DFT results

Q: What does HSEsol give for the (100) face of baddeleyite-type TaNO (9.8 Å thick)?
A: The ionization energy is 7.66 eV.

Task: estimate the GAM result for a Sn-on-Ag substitution (Sn_Ag) in orthorhombic AgCNS (on 1 of 8 sublattice sites) (remark: doubtful: it includes the strain energy of another functional's geometry).
Answer: ΔE_sub 1.01 eV

Q: What does HSE06 give for the (010) face of PdNbSi (Pnma, #62) (7.5 Å thick)?
A: The calculated band gap is 0.00 eV.

Q: What does PBEsol give for Pt2Fe2V (C2/m, #12) (remark: doubtful)?
A: The N(E) within ~0.2 eV of EF is 1.005 states/eV per atom, the spin polarization around the Fermi energy is -28.08 %, the isotropic shear modulus μ (Hill approximation) is 92.48 GPa, the Young's modulus (Voigt–Reuss–Hill average) is 243.1 GPa, the highest spin magnetic moment among all atomic sites is 2.570 μ_B and the Poisson's ratio νH in the Hill approximation is 0.314.